DFT results

Cl-modified α-Al2O3(0001) (O → 2 Cl, 2.9 nm⁻², from the bare surface), recoil ejection of AlCl from the surface, kick along the outward normal to the group fragment of 1 Al and 1 Cl as a whole, which has 2 Al-O and 2 Al-Cl bonds to the surface and whose Al lies 1.64 Å below the highest atom, 1.37 nm² cell at 0 K, one trajectory after a recoil of 9.496 eV, the departing fragment being the kicked atoms with any ligands that hung on them, less any that have broken away / r²SCAN molecular dynamics (remark: may be off, as the trajectory didn't conserve energy well) / force pulling the departing fragment back (at 104.2 fs) 0.49 eV/Å / force pulling the departing fragment back (at 127.23 fs) -0.42 eV/Å / force pulling the departing fragment back (at 149.17 fs) 3.96 eV/Å